Computed values

| compound | space group | system | theory | remark | result |
|---|---|---|---|---|---|
| single K atom on freestanding 1T-ZrS2 monolayer with one S vacancy in the top S layer | - | - | HSE06+rVV10 on r2SCAN+rVV10 geometries | the same calculation in r2SCAN+rVV10 missed its lab check | binding energy (at its deepest site, against the free atom, positive if bound) 2.69 eV; energy relative to the free atom (at the transition state for passing through) 1.17 eV; energy relative to an adatom on the pristine sheet (at its deepest site) 0.15 eV; energy relative to an adatom on the pristine sheet (at the transition state for passing through) 4.01 eV |
| Mo | Im-3m | C-C pair (interstitial C), 108-site supercell, 1.48 Å apart, sharing no host neighbours, each C beside 4 Mo | RPBE on rescaled r2SCAN geometries | not checked against measurements; the interaction reaches far, so further shells and periodic images may matter | binding energy (positive if they attract) -1.695 eV |
| one K atom on defect-free freestanding single-layer 1T-PtS2 | - | - | rev-vdW-DF2 on r2SCAN+rVV10 geometries | the same calculation in r2SCAN+rVV10 missed its lab check | binding energy (at its deepest site, against the free atom, positive if bound) 2.01 eV; energy relative to the free atom (at the transition state for passing through) 4.06 eV |
| one K atom on free-standing monolayer h-BN with a divacancy | - | - | RPBE on r2SCAN+rVV10 geometries | the same calculation in r2SCAN+rVV10 missed its lab check | binding energy (at its deepest site, against the free atom, positive if bound) 3.32 eV; energy relative to the free atom (at the transition state for passing through) 1.46 eV; energy relative to an adatom on the pristine sheet (at its deepest site) -3.39 eV; energy relative to an adatom on the pristine sheet (at the transition state for passing through) 1.38 eV |
| Al | Fm-3m | Cu-F pair (Cu on Al's site and F off-centre on a vacant Al site), 108-site supercell, 3.28 Å apart, on lattice sites 3.99 Å apart, sharing 2 host neighbours, F beside 3 Al | PBEsol on rescaled r2SCAN geometries | the same calculation in r2SCAN missed its lab check on indium's pairs in Cu and Ag; takes r2SCAN's k-mesh correction, which is too large for this functional; may include binding to the vacancy beside F; may not be converged with the k-mesh | binding energy (positive if they attract) 0.062 eV |
| lone aluminum (Al) atom on free-standing monolayer h-BN with an isolated B vacancy, lattice stretched 6% in both in-plane directions | - | - | HSE06+rVV10 on r2SCAN+rVV10 geometries | the same calculation in r2SCAN+rVV10 missed its lab check | binding energy (at its deepest site, against the free atom, positive if bound) 12.32 eV; energy relative to an adatom on the pristine sheet (at its deepest site) -11.82 eV |
| Ca adatom on suspended graphene with a double vacancy in which 4 of the edge carbons are substituted by N | - | - | RPBE on r2SCAN+rVV10 geometries | the same calculation in r2SCAN+rVV10 missed its lab check | binding energy (at its deepest site, against the free atom, positive if bound) 5.32 eV; energy relative to the free atom (at the transition state for passing through) -3.30 eV; energy relative to an adatom on the pristine sheet (at its deepest site) -4.97 eV; energy relative to an adatom on the pristine sheet (at the transition state for passing through) -2.94 eV |
| copper | No. 225 | interstitial hydrogen atom paired with a substitutional phosphorus atom on the copper site, 108-site supercell, pair distance 2.39 Å, no shared host neighbors, H coordinated to 5 Cu | PBEsol on rescaled r2SCAN geometries | not checked against measurements | binding energy (positive if they attract) -0.302 eV |
| single Ag atom on freestanding 1T-SnS2 monolayer with one S vacancy in the top S layer | - | - | rev-vdW-DF2 on r2SCAN+rVV10 geometries | the same calculation in r2SCAN+rVV10 missed its lab check | binding energy (at its deepest site, against the free atom, positive if bound) 1.99 eV; energy relative to the free atom (at the transition state for passing through) -0.66 eV; energy relative to an adatom on the pristine sheet (at its deepest site) -0.41 eV; energy relative to an adatom on the pristine sheet (at the transition state for passing through) 0.92 eV |
| single Rh adatom on suspended graphene with a tetravacancy made by removing one C atom and its three neighbours, each of its 6 edge atoms terminated by one H | - | - | HSE06+rVV10 on r2SCAN+rVV10 geometries | the same calculation in r2SCAN+rVV10 missed its lab check; a lower state that displaces an atom of the sheet isn't counted | binding energy (at its deepest site, against the free atom, positive if bound) 2.57 eV; energy relative to an adatom on the pristine sheet (at its deepest site) -1.30 eV |
| single Ta atom on suspended 1H-MoS2 monolayer with a 21.8° 5-7 tilt grain boundary having Mo-Mo bonds | - | - | r2SCAN+rVV10 | this method missed its lab check | binding energy (at its deepest site, against the free atom, positive if bound) 7.68 eV; energy relative to the free atom (at the transition state for passing through) -6.55 eV; energy relative to bulk Ta (at its deepest site) 0.63 eV; energy relative to bulk Ta (at the transition state for passing through) 1.76 eV; energy relative to an adatom on the pristine sheet (at its deepest site) -4.56 eV; energy relative to an adatom on the pristine sheet (at the transition state for passing through) -3.43 eV |
| single Mn atom on freestanding 1T-HfS2 monolayer with one S vacancy in the top S layer | - | - | RPBE on r2SCAN+rVV10 geometries | the same calculation in r2SCAN+rVV10 missed its lab check | binding energy (at its deepest site, against the free atom, positive if bound) 2.47 eV; energy relative to the free atom (at the transition state for passing through) -0.03 eV; energy relative to an adatom on the pristine sheet (at its deepest site) -0.44 eV; energy relative to an adatom on the pristine sheet (at the transition state for passing through) 1.99 eV |
| one Ni atom on free-standing monolayer 1T-PtSe2 with one Se vacancy in the upper face | - | - | r2SCAN+rVV10 | this method missed its lab check | binding energy (at its deepest site, against the free atom, positive if bound) 4.67 eV; energy relative to the free atom (at the transition state for passing through) -3.43 eV; energy relative to bulk Ni (at its deepest site) 0.18 eV; energy relative to bulk Ni (at the transition state for passing through) 1.42 eV |
| one O atom on free-standing graphene with a single C vacancy | - | - | RPBE-D3(0) on r2SCAN+rVV10 geometries | barely checked against measurements | binding energy (at its deepest site, against the free atom, positive if bound) 7.23 eV; energy relative to ½ O2 (at its deepest site) -4.35 eV; energy relative to an adatom on the pristine sheet (at its deepest site) -5.41 eV |
| single Li atom on suspended graphene with one C vacancy and N substituted at all 3 rim sites | - | - | rev-vdW-DF2 on r2SCAN+rVV10 geometries | the same calculation in r2SCAN+rVV10 missed its lab check | binding energy (at its deepest site, against the free atom, positive if bound) 4.73 eV; energy relative to the free atom (at the transition state for passing through) -3.57 eV; energy relative to an adatom on the pristine sheet (at its deepest site) -3.42 eV; energy relative to an adatom on the pristine sheet (at the transition state for passing through) -2.26 eV |
| Cs adatom on suspended graphene with a double vacancy in which 4 of the edge carbons are substituted by N | - | - | RPBE on r2SCAN+rVV10 geometries | the same calculation in r2SCAN+rVV10 missed its lab check | binding energy (at its deepest site, against the free atom, positive if bound) 2.52 eV; energy relative to the free atom (at the transition state for passing through) 5.20 eV; energy relative to an adatom on the pristine sheet (at its deepest site) -1.43 eV; energy relative to an adatom on the pristine sheet (at the transition state for passing through) 6.29 eV |
| one Al atom on suspended single-layer 1H-MoSe2 with a vacancy cluster of one Mo plus its six nearest-neighbour Se atoms | - | - | rev-vdW-DF2 on r2SCAN+rVV10 geometries | the same calculation in r2SCAN+rVV10 missed its lab check; the empty opening is metastable | binding energy (at its deepest site, against the free atom, positive if bound) 5.89 eV; energy relative to an adatom on the pristine sheet (at its deepest site) -4.63 eV |
| one Li atom on free-standing monolayer 1H-MoS2 with a vacancy of one Mo and three of its S neighbours (cut from the upper face) | - | - | rev-vdW-DF2 on r2SCAN+rVV10 geometries | the same calculation in r2SCAN+rVV10 missed its lab check | binding energy (at its deepest site, against the free atom, positive if bound) 2.68 eV; energy relative to the free atom (at the transition state for passing through) -2.43 eV; energy relative to an adatom on the pristine sheet (at its deepest site) -0.95 eV; energy relative to an adatom on the pristine sheet (at the transition state for passing through) -0.70 eV |
| one Pb atom on freestanding single-layer h-BN with an isolated B monovacancy | - | - | HSE06+rVV10 on r2SCAN+rVV10 geometries | the same calculation in r2SCAN+rVV10 missed its lab check | binding energy (at its deepest site, against the free atom, positive if bound) 6.42 eV; energy relative to the free atom (at the transition state for passing through) -1.95 eV; energy relative to an adatom on the pristine sheet (at its deepest site) -5.92 eV; energy relative to an adatom on the pristine sheet (at the transition state for passing through) -1.44 eV |
| Re single atom on defective free-standing graphene with one C vacancy | - | - | HSE06+rVV10 on r2SCAN+rVV10 geometries | the same calculation in r2SCAN+rVV10 missed its lab check; a second code binds it more weakly | binding energy (at its deepest site, against the free atom, positive if bound) 7.96 eV; energy relative to the free atom (at the transition state for passing through) -4.20 eV |
| Ir adatom on free-standing graphene with a hexavacancy (one six-membered ring missing) whose 6 rim atoms are replaced by O | - | - | r2SCAN+rVV10 | this method missed its lab check; a lower state that displaces an atom of the sheet isn't counted | binding energy (at its deepest site, against the free atom, positive if bound) 2.15 eV; energy relative to bulk Ir (at its deepest site) 5.43 eV; energy relative to an adatom on the pristine sheet (at its deepest site) -0.96 eV |
| single H atom on freestanding pristine 1L h-BN | - | - | HSE06-D3(BJ) on r2SCAN+rVV10 geometries | barely checked against measurements | binding energy (at its deepest site, against the free atom, positive if bound) 0.03 eV; energy relative to ½ H2 (at its deepest site) 2.23 eV |
| lone cobalt atom on a free-standing one-layer 1T-TiS2 membrane with two S vacancies, one in each face and as near each other as possible | - | - | rev-vdW-DF2 on r2SCAN+rVV10 geometries | the same calculation in r2SCAN+rVV10 missed its lab check; includes a lasting relaxation of the sheet; the empty opening is metastable | binding energy (at its deepest site, against the free atom, positive if bound) 4.80 eV; energy relative to the free atom (at the transition state for passing through) -3.16 eV; energy relative to an adatom on the pristine sheet (at its deepest site) -0.34 eV; energy relative to an adatom on the pristine sheet (at the transition state for passing through) 1.30 eV |
| one Co atom on free-standing monolayer 1H-MoSe2 with two neighbouring empty Se columns | - | - | HSE06+rVV10 on r2SCAN+rVV10 geometries | the same calculation in r2SCAN+rVV10 missed its lab check | binding energy (at its deepest site, against the free atom, positive if bound) 3.68 eV; energy relative to the free atom (at the transition state for passing through) -2.02 eV; energy relative to an adatom on the pristine sheet (at its deepest site) -2.56 eV; energy relative to an adatom on the pristine sheet (at the transition state for passing through) -0.90 eV |
| copper dialuminide | No. 140 | C-N interstitial pair, θ phase, 96-atom host supercell | PBEsol on rescaled r2SCAN geometries | not checked against measurements | binding energy (of the most stable configuration found, positive if they attract) 0.274 eV |
| lone nickel (Ni) atom on free-standing monolayer h-BN with an isolated B vacancy, lattice stretched 6% in both in-plane directions | - | - | rev-vdW-DF2 on r2SCAN+rVV10 geometries | the same calculation in r2SCAN+rVV10 missed its lab check | binding energy (at its deepest site, against the free atom, positive if bound) 8.24 eV; energy relative to an adatom on the pristine sheet (at its deepest site) -6.70 eV |
| one Bi atom on free-standing monolayer 1H-WSe2 with one Se vacancy in the upper face | - | - | RPBE on r2SCAN+rVV10 geometries | the same calculation in r2SCAN+rVV10 missed its lab check | binding energy (at its deepest site, against the free atom, positive if bound) 1.92 eV; energy relative to the free atom (at the transition state for passing through) 5.48 eV; energy relative to an adatom on the pristine sheet (at its deepest site) -1.99 eV; energy relative to an adatom on the pristine sheet (at the transition state for passing through) 5.42 eV |
| single Pd atom on freestanding 1H-WSe2 monolayer with two adjacent Se column vacancies (four Se atoms missing) | - | - | RPBE on r2SCAN+rVV10 geometries | the same calculation in r2SCAN+rVV10 missed its lab check | binding energy (at its deepest site, against the free atom, positive if bound) 3.15 eV; energy relative to the free atom (at the transition state for passing through) -1.30 eV; energy relative to an adatom on the pristine sheet (at its deepest site) -1.98 eV; energy relative to an adatom on the pristine sheet (at the transition state for passing through) -0.14 eV |
| single Ga atom on freestanding 1H-MoS2 monolayer with two adjacent S column vacancies (four S atoms missing) | - | - | HSE06+rVV10 on r2SCAN+rVV10 geometries | the same calculation in r2SCAN+rVV10 missed its lab check | binding energy (at its deepest site, against the free atom, positive if bound) 3.07 eV; energy relative to the free atom (at the transition state for passing through) -2.13 eV; energy relative to an adatom on the pristine sheet (at its deepest site) -1.56 eV; energy relative to an adatom on the pristine sheet (at the transition state for passing through) -0.62 eV |
| isolated Cu atom on suspended single-layer h-BN with a V_B defect whose 3 nearest-neighbour atoms are replaced by O | - | - | rev-vdW-DF2 on r2SCAN+rVV10 geometries | the same calculation in r2SCAN+rVV10 missed its lab check | binding energy (at its deepest site, against the free atom, positive if bound) 0.28 eV; energy relative to the free atom (at the transition state for passing through) 2.15 eV; energy relative to an adatom on the pristine sheet (at its deepest site) 0.06 eV; energy relative to an adatom on the pristine sheet (at the transition state for passing through) 2.50 eV |
| Cu single atom on pristine 1H-phase TaS2 monolayer, free-standing | - | - | rev-vdW-DF2 | the same calculation in r2SCAN+rVV10 missed its lab check | binding energy (at its deepest site, against the free atom, positive if bound) 3.06 eV; energy relative to the free atom (at the transition state for passing through) 0.08 eV; energy relative to bulk Cu (at its deepest site) 0.54 eV; energy relative to bulk Cu (at the transition state for passing through) 3.68 eV |
| one Mn atom on defect-free freestanding single-layer 1T-ZrS2 | - | - | r2SCAN+rVV10 | this method missed its lab check; may not be converged | binding energy (at its deepest site, against the free atom, positive if bound) 2.81 eV; energy relative to the free atom (at the transition state for passing through) 0.09 eV; energy relative to bulk Mn (at its deepest site) 0.65 eV; energy relative to bulk Mn (at the transition state for passing through) 3.54 eV |